MoOS (F-43m) by GGA-PBEsol => net magnetization 0.67 μB/atom